{"compound": "intermetallic MnFe2Co8Ni", "space_group": "Cmm2", "method": "PBEsol", "remark": "doubtful", "cell parameter a [angstrom]": 3.479, "b [angstrom]": 10.46, "unit-cell edge length c [angstrom]": 6.908, "density ρ [g/cm3]": 9.206, "average nearest-neighbor distance [angstrom]": 2.439, "minimum distance between any two atoms [angstrom]": 2.429}
{"compound": "WNiP (tungsten nickel phosphide)", "space_group": "P31m", "method": "r2SCAN", "cell parameter a [angstrom]": 5.796, "unit-cell edge length c [angstrom]": 3.767}